crystal, space group, system, theory, remark, result
solid Ru(C6H8)(C6H6) (C6H8 has SMILES C1=CCCC=C1), -, "molecular crystal, space group P212121, 4 formula units per primitive cell", rev-vdW-DF2, -, d_avg(Ru–C) 2.204 Å; closest intermolecular H···H contact 2.09 Å; shortest intermolecular C···H distance 2.73 Å; closest intermolecular C···C contact 3.56 Å; shortest intermolecular Ru···C distance 4.25 Å
reaction Ni(iPr-dad)2* → Ni(iPr-dad)* + iPr-dad* on Si-terminated NiSi2(111), -, "iPr-dad: 1,4-diisopropyl-1,4-diazabutadiene", RPBE//rev-vdW-DF2, this method puts whole depositions too far uphill, ΔEr (each adsorbed species calculated separately) -2.38 eV
O interstitial in amorphous In-Ga-Zn-O (In:Ga:Zn = 1:1:2), -, "at a site where it rests at charge 0 as a peroxide ion, with O bonded to Ga at 1.93 Å, In at 2.19 Å, and O bonded to In at 2.07 Å, Zn at 2.20 Å, Fermi level at the conduction band minimum, against ½O2", DD-PBE0, "a learned potential made the glass; not checked against measurements, and a related check on crystals missed; a single hole may be bound too weakly; one site in one model", formation energy in charge state -1 0.03 eV
"dried amorphous SiO2, with strained, exposed Si and 1.4 free OH per nm²", -, "Ga atom (in C2H6Ga; bonded to 2 C, and to O of the surface) of reacted GaMe3 (split into C2H6Ga (on O) and CH3 (on Si)), coverage 0.69 per nm²", HSE06 ΔSCF on r²SCAN+rVV10 geometries, "not checked against measurements; one small patch, and a learned potential made the glass; the surface is metastable, as it has a lower form; other products may be lower", Ga 2p3/2 BE shift vs. Ga with 3 C neighbors in gaseous Me3Ga 0.55 eV
Cu(111) (clean surface), -, "reaction HfCp(NMe2)3 → Hf(C5H5)(NMe2)2* + NMe2* (HfCp(NMe2)3 = (cyclopentadienyl)tris(dimethylamido)hafnium) at a full inhibitor layer of methanesulfonic acid (bound by MeSO3H → CH3SO3* + ½ H2; 5.4 per nm²), less one molecule per cell,, 1.48 nm² cell", rev-vdW-DF2//r²SCAN+rVV10, "not checked against measurements; the inhibitors move aside, over an unknown barrier; the reference layer relaxed to a lower form", energy of the adsorbed products relative to the separated reactants 0.88 eV
hydroxylated (-111) surface of monoclinic HfO2 with 2.3 terminal and 2.3 bridging OH groups per nm², -, "N atom (bonded to 3 H, and to Hf of the surface; donating an H bond to O) of intact adsorbed NH3, coverage 0.76 per nm²", r²SCAN ΔSCF on r²SCAN+rVV10 geometries, "its lab check passed, but had no case like this", "N 1s binding energy (referenced to the vacuum level of the adsorbate-free surface, calibrated to one measured line) 405.07 eV"
a-InGaZnO4, -, "Zn atom (bonded to 4 O; 3.36 Å from the defect) at an O vacancy holding one H (charge -1; as H on metal; the missing O was bonded to 1 Ga and 2 Zn; nearest metals Ga at 1.8 Å, Zn at 2.1 Å, In at 2.5 Å, Zn at 3.0 Å and Zn at 3.4 Å)", HSE06 on r²SCAN geometries, "such values missed their lab check; a learned potential made the glass; metals trap two of the electrons, and in HSE06 such forms are almost never as stable as charge +1; includes a lasting rearrangement of the glass", ⁶⁷Zn quadrupolar coupling constant C_Q -22.4 MHz
copper cluster (n = 5) on a bare AlN(10-10) substrate, -, "lowest form found, unreacted with the surface", DFT-PBEsol, the same calculation in r2SCAN+rVV10 missed its lab check, "Eb/n relative to isolated adatoms (positive = attractive) 0.82 eV; adatom detachment energy (one atom, final state an isolated adatom) 1.23 eV; formation energy per atom relative to the bulk metal 0.86 eV; Eb = (E_slab + n E_atom − E_cluster/slab)/n 3.21 eV; E_frag (3 + 2 atoms, fragments adsorbed) 1.08 eV"
"one Au adatom on unsupported graphene with one missing C atom, under 2% biaxial tension", -, -, HSE06+rVV10 on r²SCAN+rVV10 geometries, not checked against measurements; leaving the opening costs more, "ΔE‡ for passage through the sheet, relative to the landing site 1.88 eV"
N/Mo(100) with 2.5 N atoms nm⁻² adsorbed on the originally clean surface, -, 0.79 nm² cell, r²SCAN+rVV10, r2SCAN+rVV10's magnetism here may be an artefact; this method missed its lab check on level shifts, E_vac − EF 3.82 eV; change in work function from the unmodified surface -0.33 eV
zinc-blende GaP, F-43m, "interstitial P, charge +1, atom: P with 2 P at 2.19 Å and 1 Ga at 2.22 Å, part of the defect", DFT-r2SCAN, -, ground-state q_Bader(P) -0.29 e; change in P Bader charge relative to the perfect crystal 0.51 e
sublimation of Co2(CO)8, -, "molecular crystal, space group P21/m, 4 formula units per primitive cell", rev-vdW-DF2, this method missed its lab check on differences between like compounds; this functional's sublimation energies depend on the pseudopotentials, "ΔE_sub (static, no vibrations) 86.0 kJ mol⁻¹; Δ_subH at 298 K 81.1 kJ mol⁻¹; crystal dissociation energy into unrelaxed monomers 89.4 kJ mol⁻¹; molecular relaxation energy (gas-phase minimum minus isolated molecule at its crystal geometry) -3.3 kJ mol⁻¹"
amorphous In-Zn oxide (In:Zn = 1:5), -, "O atom (bonded to 1 In and 3 Zn; 2.87 Å from the defect) at an O vacancy (charge 0; the missing O was bonded to 1 In and 3 Zn; nearest metals Zn at 1.6 Å, Zn at 1.7 Å, In at 2.2 Å, Zn at 2.6 Å and Zn at 3.1 Å)", DFT-r2SCAN, "such values missed their lab check; a learned potential made the glass; the sign means little, as η is near 1", NQCC C_Q for ¹⁷O 2.77 MHz; EFG asymmetry parameter η 0.93
"free-standing ZrO2 slab (parent phase: tetragonal P42/nmc, orientation: (100), cation layers: 8)", -, "indexed on a 3.6 × 3.6 × 5.2 Å cell, with 3 × (O replaced by 2 F) on each face per 37 Å² cell", r²SCAN+rVV10, "not checked against measurements; it may have no barrier to the lower form; rough, as the bare film leaves this phase; only metastable", E(products) − E(reactants) per O replaced by 2 F when the clean slab reacts with HF and liberates H2O -1.851 eV
gas-phase reaction As(SMe)3 → As(SMe)2 + SMe, -, -, a collision-limit estimate on r²SCAN-D4//PBE0-D3(BJ), not checked against measurements, "upper-bound log10 k(p→∞) at 200 °C, with k in s⁻¹ -6.1; upper-bound log10 k(p→∞) at 300 °C, with k in s⁻¹ -1.7; upper-bound log10 k(p→∞) at 400 °C, with k in s⁻¹ 1.4"
gas-phase ligand exchange Sn(N(CH3)2)4 + AlH3 → SnH(N(CH3)2)3 + AlH2(N(CH3)2), -, -, PW6B95-D3(BJ)//ωB97X-D3(BJ), not checked against measurements, enthalpy of reaction at 298 K -97.9 kJ mol⁻¹
polar orthorhombic (Pca21) HfO2 with Bi on 12.5% of the cation sites and compensating vacancies on 3.12% of the O sites, -, "stress-free, one quasi-random Hf28Bi4O62 cell, uniform polarization reversal through the tetragonal structure", DFT (LDA), the same calculation in r2SCAN+rVV10 missed its lab check; real films switch at far lower fields, "intrinsic coercive field from the maximum slope of the switching path, forward 11.8 MV/cm; backward intrinsic coercive field (maximum-slope estimate from the switching path) 11.0 MV/cm"
reaction Ti(N(CH3)2)3(Cp)* → Ti(cyclo[CCHCHCHCH])(N(CH3)2)3* + H* on Si-terminated C54-TiSi2(111), -, -, harmonic transition-state theory on RPBE//rev-vdW-DF2, "the surface itself rearranges; no saddle, as the path falls straight to the products", log10 of the backward rate constant in site⁻¹ s⁻¹ at 300 °C and unit coverages 4.5; log10 of the reaction probability per incident gas molecule at 300 °C -24.2
wurtzite ZnO, P63mc, "Zr on Zn's site, charge +2, no free-carrier scattering, 1e20 defects/cm³", HSE06 (partly with r²SCAN force constants) + T-matrix and Boltzmann transport, the same calculation in r2SCAN missed its lab check on dopants that give free carriers; the defect's scattering is probably a little low; the change in the bonds probably reaches beyond the atoms calculated, average rate of phonon scattering by defects at 1.5 THz 41 ns⁻¹; average rate of phonon scattering by defects at 2 THz 67 ns⁻¹; average rate of phonon scattering by defects at 3 THz 45 ns⁻¹; average rate of phonon scattering by defects at 4 THz 41 ns⁻¹
"Si-N bond breaking by acid hydrolysis (H3O⁺, aqueous) in the Si(OH)3-NHSi(CH3)3 cluster model of SiCN", -, "3 further explicit waters, etchant at 1 mol/L, an alternative to the lowest path found, associative path", ωB97M-V/C-PCM//B3LYP-D4, this method missed its lab check; the vibrations don't confirm a saddle; ωB97M-V's Si-N barriers are far below those from measured etch rates, Gibbs free energy barrier at 25 °C (largest rise from the reactants or any preceding minimum) 43.2 kJ mol⁻¹
1L-GeS in the SnS-type phase, -, "at +4% strain along the armchair axis with the other axis held, relaxed from a polar start", DFT-PBEsol, not checked against measurements, armchair lattice constant 4.193 Å; lattice period along the zigzag axis 3.736 Å; out-of-plane distance Δz between the two surface atomic planes 2.45 Å; metal off-centring along the armchair axis 0.446 Å; in-plane polarization P_2D 413 pC/m; Z_eff per metal atom over its polar displacement 4.5 e
hydroxylated alpha-Al2O3 (0001) carrying 15.3 × 10¹⁴ bridging OH/cm², -, "band of the C-C stretch of CH bonded to two C and Hf (mixed with the bend of CH bonded to two C and Hf; the highest in wavenumber of 4 such; one mode per cell) at the reacting site after the step O-H* + Hf(MeCp)2Me(OMe) → O-Hf(MeCp)2(OMe)* + CH4, 1.4 nm² cell", r²SCAN+rVV10, such values missed their lab check in r2SCAN+rVV10; the product may have lower forms, "harmonic vibrational frequency 1526 cm⁻¹; harmonic freq. (deuterated, H → D) 1483 cm⁻¹"
third intermediate in the aqueous cleavage of the Si-O bond of SiF3-OAs(OH)2 (a cluster model of arsenic-doped oxide) by water (helped by H3PO4), -, "3 further explicit waters, etchant at 1 mol/L, associative path; at this point: adduct", ωB97M-V/SMD//B3LYP-D4, -, Si-O Wiberg bond order (bond to the leaving group) 0.47; q_IAO(central Si) 2.03 e; intrinsic atomic orbital (IAO) charge of the departing oxygen -0.79 e
gaseous BH2(OH), -, name: hydroxyborane, ωB97X-D3(BJ), -, zero-point energy 0.966 eV; min. harmonic vib. freq. 774 cm⁻¹; max. harmonic vib. freq. 3881 cm⁻¹
ferroelectric Pca2_1 Hf0.5Zr0.5O2(111) film sandwiched between Ru(0001) electrodes under short-circuit conditions, -, "6 cation planes thick, ordered alloy, hcp Ru strained to fit the film, abrupt single-domain model, polarization counted from cubic fluorite, polarized from bottom to top, with one O vacancy just above cation plane 4 from the bottom (by its place in the cubic fluorite), on a site that is fourfold in the bulk, one per 45 Å², neutral cell", LDA on r²SCAN+rVV10 geometries, not checked against measurements, "vacancy creation energy referred to O2 at 0 K, with no correction 6.47 eV"
clean TiO2-terminated (001) surface of tetragonal SrTiO3, -, "etch step NF3(g) → F (on 1 Ti) + NF2 (on 1 Ti), where the NF2 is held only through its F, with no bond from its N to the surface (NF3 breaking its N-F bond), 1.21 nm² cell", transition-state theory on HSE06-D3(BJ)//r²SCAN+rVV10, not checked against measurements, "log10 of the gas-surface reaction rate per open site in s⁻¹ at 1 Torr and 25 °C, gas phase as the initial state -5.1; log10 of the gas-surface reaction rate per open site in s⁻¹ at 1 Torr and 250 °C, gas phase as the initial state -1.8; log10 of the gas-surface reaction rate per open site in s⁻¹ at 1 Torr and 600 °C, gas phase as the initial state 0.2; log10 of the unimolecular rate constant in s⁻¹ at 25 °C, adsorbed state to transition state 0.0; log10 of the unimolecular rate constant in s⁻¹ at 250 °C, adsorbed state to transition state 5.8; log10 of the unimolecular rate constant in s⁻¹ at 600 °C, adsorbed state to transition state 8.9"
dissociative ionization of gaseous RuO2(OH)2 into RuO(OH)2 + O⁺ + 2 e⁻ by electron impact, -, -, PBE0-D3(BJ)//ωB97X-D3(BJ), not checked against measurements; a ground state's spin is unsure, thermochemical threshold at 0 K 17.77 eV
YF3(010), -, "reaction Y(NMe2)2* + F* → Y vacancy + YF(NMe2)2(g) at a top Y atom (originally bonded to 8 F), 1.66 nm² cell", rev-vdW-DF2//r²SCAN+rVV10, not checked against measurements; a state may be metastable, energy change on desorption of the etch product 5.42 eV
free pair of neutral tellurium and iodine atoms, -, "lowest electronic state found, head-on collision, by centre-of-mass energy", scalar-relativistic CCSD(T), not checked against measurements, classical turning point at 1 eV 2.154 Å; classical turning point at 3 eV 2.056 Å; classical turning point at 10 eV 1.863 Å; classical turning point at 30 eV 1.615 Å; classical turning point at 100 eV 1.297 Å; classical turning point at 300 eV 1.020 Å
diamond cubic Si, Fd-3m, "interstitial Mo, net spin 1 μB at charge +1 and 0 μB at charge 0", HISS + one-dimensional multiphonon theory with HSE06 coupling, "from an extrapolated curve; other routes probably dominate; such values missed their lab check badly, and real capture can be far faster", direct MPE hole capture cross section at room temperature (initial charge 0) 1e-19 cm²
"amorphous mixed oxide of indium, gallium and zinc in the atomic proportions 3:1:2", -, "Zn atom (bonded to 4 O; 2.90 Å from the defect) at an O vacancy holding one H (charge +1; as H on metal; the missing O was bonded to 1 In, 1 Ga and 2 Zn; nearest metals Ga at 1.7 Å, In at 2.2 Å, Zn at 2.9 Å, Zn at 3.0 Å and Zn at 3.0 Å)", HSE06 on r²SCAN geometries, such values missed their lab check; a learned potential made the glass; includes a lasting rearrangement of the glass, ⁶⁷Zn quadrupolar coupling constant C_Q 15.0 MHz
H2O adsorbed on Pt(111), -, -, detailed balance with unit sticking on r²SCAN+rVV10//rev-vdW-DF2, the same calculation in rev-vdW-DF2 missed its lab check on binding energies, log10 of the rate constant for desorption in s⁻¹ at 200 °C 9.5; log10 of the rate constant for desorption in s⁻¹ at 300 °C 10.3; log10 of the rate constant for desorption in s⁻¹ at 400 °C 10.8